DFT results

crystal; space group; case; functional; remark; result
the reaction RhCl(CO)2* → RhCl(CO)* + CO* on Rh(111) precovered with 7.9 CO per nm²; -; 1.01 nm² cell; rev-vdW-DF2; -; "Rh-C distance in the transition state (breaking bond) 2.90 Å; magnitude of the transition state's imaginary frequency (rigid slab) 81 cm-1; net Bader charge on the adsorbate in the transition state -0.05 e; zero-point correction to the forward barrier -0.03 eV"
gas-phase reaction AuMe3(PMe3) + HF → AuMe2F(PMe3) + CH4; -; -; ωB97M(2)//PBE0-D3(BJ); "not checked against measurements; the barrier from the reactants' complex may be much higher"; activation enthalpy at 298 K (one step, from separated reactants) 63.0 kJ/mol
NH2/NH-terminated β-Si3N4(0001) (6.0 NH2 nm⁻², 6.0 NH nm⁻²); -; "reaction N-Si(SiCl3)Cl2* + NH3 → N-Si(SiCl3)Cl(NH2)* + HCl (co-reactant's ligand exchange; following N-H* + Si2Cl6 → N-Si(SiCl3)Cl2* + HCl; the grafted Si is bonded to one NH of the surface; SiCl3 = trichlorosilyl), 1.50 nm² cell"; RPBE//r2SCAN+rVV10; not checked against measurements; "adsorption energy before reaction (negative if bound) 0.12 eV; reaction energy (from the separated reactants to the separated products) 0.44 eV; reaction energy (from the separated reactants to the separated products, at the best site found) 0.25 eV; reaction energy (from the separated reactants to the adsorbed products, before desorption) 0.41 eV; desorption energy of the gaseous product 0.03 eV"
β-Ga2O3; -; Sr_Ga, on the 4i site with 6 O neighbours at a mean 2.00 Å; HSE06; -; "distance from the Sr atom to its nearest neighbour, O (charge +1) 2.19 Å; displacement of the Sr atom from the lattice site (charge +1) 0.19 Å; distance from the Sr atom to its nearest neighbour, O (charge 0) 2.26 Å; displacement of the Sr atom from the lattice site (charge 0) 0.31 Å; distance from the Sr atom to its nearest neighbour, O (charge -1) 2.25 Å; displacement of the Sr atom from the lattice site (charge -1) 0.22 Å"
gaseous Mo(PhEt)(CO); -; name: carbonyl(ethylbenzene)molybdenum; binary-encounter-Bethe (BEB) theory on Hartree-Fock orbitals with an ωB97M-V threshold; "not checked against measurements; Hartree-Fock's electronic state may differ from DFT's"; "total electron-impact ionization cross section at 50 eV 26.4 Å²; total electron-impact ionization cross section at 70 eV 27.7 Å²; total electron-impact ionization cross section at 100 eV 26.9 Å²; total electron-impact ionization cross section at 200 eV 21.3 Å²; total electron-impact ionization cross section at 500 eV 12.5 Å²; total electron-impact ionization cross section at 1000 eV 7.61 Å²"
gas-phase reaction Ta(NtBu)H3 → Ta(NtBu)H2 + H; -; -; PBE0-D3(BJ); -; "Ta-H distance to the leaving ligand in the reactant 1.781 Å; total Wiberg-Mayer bond order to the leaving ligand 0.87; relaxed force constant of the bond that breaks 193 N/m; Bader charge on the leaving ligand in the reactant -0.51 e; electronic dissociation energy to unrelaxed fragments 341 kJ/mol"
model 2 of the a-SiO2/a-InGaZnO4 interface with a nearby O vacancy and added N; -; 0.4 Å into the amorphous SiO2 from interface 1; HISS; "one site in one model; the same calculation in HSE06 missed its lab check"; "transition level above valence band of amorphous InGaZnO4 (+1/0) 1.58 eV; transition level above valence band of amorphous InGaZnO4 (0/-1) 1.97 eV"
gas-phase dissociative electron attachment e⁻ + SiH3(OPh) → SiH3⁻ + OPh; -; -; PBE0-D3(BJ)//ωB97X-D3(BJ); not checked against measurements; thermochemical threshold energy at 0 K 2.40 eV
4H-SiC; -; Al_i diffusion, path: the lowest for long-range travel within one plane, charge +3; PBEsol; not checked against measurements; "migration barrier 2.25 eV; migration volume (positive if pressure raises the barrier) 1.4 Å³; slope of the migration barrier with tensile biaxial strain in the (001) plane 72 meV/%; slope of the migration barrier with tensile strain under uniaxial stress along [100] (minimum over orientations) 0 meV/%; slope of the migration barrier with tensile strain under uniaxial stress along [100] (maximum over orientations) 61 meV/%"
diamond cubic Si; Fd-3m; Al on Si's site next to Au on Si's site, charge +1, spin 1/2, about Cs symmetry, nucleus: Si with 3 Si at 2.34 to 2.36 Å and 1 Al at 2.42 Å, 6.13 Å from the atom with the most spin; PBEsol on HSE06 geometries; the isotropic part lacks core polarization; "isotropic ²⁹Si hyperfine coupling a -14.4 MHz; axial ²⁹Si hyperfine coupling b (A∥ = a + 2b) -5.50 MHz"
diamond-cubic Ge; Fd-3m; P on Ge's site next to interstitial H, at the measured lattice, charge 0, C3v symmetry; PBEsol; the structure may be metastable in r2SCAN; "bond length H-Ge (at the defect, 64-site cell, one k-point) 1.637 Å; mean distance from P to 3 Ge neighbours (for the defect's P, 64-site cell, one k-point) 2.386 Å"
reaction MoO2(acac)2(g) + 3 H2O(g) → Mo(s) + 1/2 C2H4(g) + 9 HCHO(g); -; acac: acetylacetonate; r2SCAN+rVV10//rev-vdW-DF2; this method missed its lab check, putting depositions too far uphill; "electronic reaction energy 13.03 eV; reaction free energy with each gas at 1 bar (200 °C) 7.90 eV; reaction free energy with each gas at 1 bar (300 °C) 6.99 eV; reaction free energy with each gas at 1 bar (400 °C) 6.10 eV"
interstitial O in amorphous In2O3; -; at a site where it rests at charge 0 as a peroxide ion, with O bonded to In at 2.12 Å, In at 2.20 Å, and O bonded to In at 2.17 Å, In at 2.21 Å; r2SCAN; "a learned potential made the glass; not checked against measurements, and a related check on crystals missed; a single hole may be bound too weakly; one site in one model"; effective correlation energy U -0.33 eV
single In interstitial in low-density amorphous SiO2; -; charge +2, Fermi level at mid-gap, mean over cells' lowest sites; r2SCAN; "not checked against measurements; the glass is a bond-switching model"; "solution energy (against bulk In) 4.09 eV; solution energy (against a free In atom) 1.70 eV"
monoclinic HfO2; -; P_O, on the O site with 4 Hf neighbours at a mean 2.20 Å, net spin 0 μB at charge +5 and 1 μB at charge +4, in a metastable form at charge +5; r2SCAN; "it has rearranged away from the named sites; one charge is never the lowest (negative U); an unsure charge correction; this method missed its lab check"; "transition level above valence band (+5/+4) 1.29 eV; transition level below conduction band (+5/+4) 3.30 eV"
glassy HfF4; -; reaction Hf(C2H5)* + 3 F* → Hf vacancy + HfF3(C2H5)(g) at a top Hf atom (originally bonded to 6 F), 1.39 nm² cell; r2SCAN+rVV10; "not checked against measurements; one site of one small amorphous model"; desorption energy of the etch product 2.96 eV
gas-phase dissociation Co(allyl)(CO)⁺ → Co(CO) + allyl⁺; -; -; ωB97M-V//ωB97X-D3(BJ); "not checked against measurements; spin-contaminated"; dissociation energy at 0 K 3.88 eV
reaction iPr-amd* + HI* → HiPr-amd* + I* on Co(0001); -; HiPr-amd: N,N'-diisopropylacetamidine, iPr-amd: N,N'-diisopropylacetamidinate; rev-vdW-DF2; not checked against measurements; reaction energy (each species adsorbed separately) -1.71 eV
(101) surface of α-cristobalite SiO2 with a single-silanol density of 4.9 nm⁻²; -; "etch step (*CH2)(*O)2SiF + HF(g) → (*CH2)(*O)SiF2 + *OH (HF breaking the Si-O back bond; CH2 in place of one of the site's O neighbours), 1.63 nm² cell"; RPBE//r2SCAN+rVV10; not checked against measurements; "adsorption energy before reaction (negative if bound) -0.42 eV; reaction energy (from the separated reactants to the product) 0.45 eV; reaction energy (from the separated reactants to the product, at the best site found) -0.04 eV"
nitrogen diffusion along the coincidence-site-lattice interface between rhodium (111) and titanium-terminated TiN(111); -; matched at 16:13 surface cells, rotated by 13.9°, TiN strained by -0.4% and -0.4%; RPBE; "the same calculation in r2SCAN missed its lab check; an idealized interface"; "migration barrier of the interstitial N (along [-101]) 1.87 eV; migration barrier of the interstitial N (along [1-21]) 1.87 eV"
gaseous ZrMe(OMe); -; name: methoxo(methyl)zirconium; B2GP-PLYP-D3(BJ)//ωB97X-D3(BJ); "not checked against measurements; a ground state's spin is unsure"; "vertical ionization energy 6.16 eV; adiabatic ionization energy 5.78 eV"
amorphous In-Ga-Zn oxide (In:Ga:Zn = 4:1:1); -; "O atom (neighbours Ga at 1.94 Å (which has 5 O), Zn at 2.05 Å (4 O), In at 2.21 Å (5 O), In at 2.23 Å (6 O); 2.57 Å from the defect) at an O vacancy (charge +2; the missing O was bonded to 3 In and 1 Zn; nearest metals Zn at 2.1 Å, In at 2.4 Å, In at 2.7 Å, In at 2.8 Å and Ga at 3.2 Å), 1 eV broadening, energy scale calibrated to ZnO's measured peak"; r2SCAN with a full core hole; "not checked against measurements; a learned potential made the glass; includes a lasting rearrangement of the glass"; "peak cross-section of the O K-edge absorption (1st of 2 peaks) 1.08 Mb; peak cross-section of the O K-edge absorption (2nd of 2 peaks) 0.82 Mb"
F* on AlN(10-10) (1 NH2 per top-layer Al, 1 H per top-layer N); -; coverage 1.08 per nm²; r2SCAN+rVV10; -; "deformation energy of the surface 3.87 eV; interaction energy of the deformed adsorbate and surface -6.53 eV; nonlocal dispersion term of the adsorption energy -0.09 eV; zero-point energy change on adsorption 0.06 eV; highest harmonic wavenumber of the adsorbate 642 cm-1"
reaction Ti(N(CH3)2)4* → Ti(N(CH3)2)3* + N(CH3)2* on Si-terminated C54-TiSi2(111); -; -; r2SCAN+rVV10//rev-vdW-DF2; the same calculation in rev-vdW-DF2 missed its lab check; "activation barrier from the adsorbed reactant 0.35 eV; energy of the transition state relative to the gas-phase reactant -1.68 eV"
abstraction reaction MoI4 + H → MoI3 + HI in the gas phase; -; -; ωB97X-D3(BJ); -; "activation entropy at 298 K and 1 bar (from separated reactants, quartet path) -79.4 J/(mol K); zero-point contribution to the activation enthalpy (from separated reactants, quartet path) 12.0 kJ/mol"
the aqueous oxidation of the Si-Ge bond of SiH(OH)2-GeH3 (a cluster model of SiGe) by H2O2; -; 3 further explicit waters, etchant at 1 mol/L, multistep oxidation; LC-ωPBE-D3(BJ)/SMD//B3LYP-D4; this method missed its lab check; "Gibbs energy of the reactant complex relative to the separated reactants (25 °C) 25.5 kJ/mol; Gibbs energy of the first intermediate relative to the separated reactants (adduct, 25 °C) 84.2 kJ/mol; Gibbs energy of the second intermediate relative to the separated reactants (adduct, 25 °C) 56.5 kJ/mol; Gibbs energy of the third transition state relative to the separated reactants (Ge-O forms, Si-Ge breaks, O-O breaks and H transfer, 25 °C) 116.8 kJ/mol; Gibbs energy of the product complex relative to the separated reactants (25 °C) -453.2 kJ/mol"
clean Cu(111) surface; -; "reaction HfCp(NMe2)3 → C11H22HfN3* + H* (by C-H scission; HfCp(NMe2)3 = (cyclopentadienyl)tris(dimethylamido)hafnium) at a full inhibitor layer of 1-octanethiol (bound by OctSH → C8H17S* + ½ H2; 6.1 per nm²), less one molecule per cell,, 1.48 nm² cell, gas at 10 Pa"; transition-state theory on optB88-vdW//r2SCAN+rVV10; "not checked against measurements; a lower path may exist; a surface atom is drawn up, over an unknown barrier; from a constrained structure, not a true saddle; with estimated vibrations"; "Arrhenius activation energy of the reaction from the adsorbed state (250 °C) 5.35 eV; log10 of the rate constant of the reaction from the adsorbed state in s⁻¹ (250 °C) -38.8; log10 of the reaction probability per collision (250 °C) -51.2"
gas-phase EI fragmentation pathway Rh(O)H2 + e⁻ → RhH2 + O⁺ + 2e⁻; -; -; B2GP-PLYP-D3(BJ)//ωB97X-D3(BJ); not checked against measurements; thermochemical threshold energy at 0 K 17.01 eV
reaction of the [Ga(C6H4O2)(H2O)4]⁺ cation with the C6H4O2²⁻ dianion in water to produce [Ga(C6H4O2)2(H2O)]⁻ plus 3 H2O; -; ligand, in any protonation state: catecholate; PBE0-D3(BJ)/SMD//B3LYP-D4 with no outer waters; "the same calculation in ωB97M-V/SMD missed its lab check; the method's mean absolute error on like measurements is 8.8 log units"; log10 of the binding constant at 25 °C 35.1
isolated neutral Zr–Bi diatomic system; -; lowest electronic state found, relative to the separate atoms; scalar-relativistic ωB97M-V; "not checked against measurements; lacks spin-orbit coupling, which matters here"; "interaction energy (1.1 Å apart) 198.1 eV; interaction energy (1.2 Å apart) 133.6 eV; interaction energy (1.3 Å apart) 91.12 eV; interaction energy (1.4 Å apart) 62.09 eV; interaction energy (1.5 Å apart) 42.30 eV; interaction energy (1.6 Å apart) 28.81 eV"
the first intermediate in the aqueous cleavage of the Si-O bond of Si(OSiH3)2(OH)-OSiH3 (a cluster model of SiO2) by NH3; -; "3 further explicit waters, etchant at 1 mol/L, associative path; at this point: adduct"; B3LYP-D4/C-PCM; -; "Si-O distance (bond to the leaving group) 1.670 Å; Si-N distance (new bond) 2.004 Å; angle between the new bond and the bond to the leaving group 85 degrees"
In-Ga-Zn oxide (amorphous, 2:2:1 metal atomic ratio); -; "O atom (bonded to 1 In, 2 Ga and 1 Zn; 3.31 Å from the defect) at interstitial H (charge -1; as a hydroxyl; nearest metals Ga at 2.3 Å, In at 2.4 Å, In at 2.4 Å, Zn at 2.5 Å and Ga at 2.5 Å)"; r2SCAN; "such values missed their lab check; a learned potential made the glass; it may ionize in a larger cell; metals trap two of the electrons, and in HSE06 such forms are almost never as stable as charge +1"; "quadrupole coupling C_Q of ¹⁷O -2.36 MHz; field-gradient asymmetry η 0.59"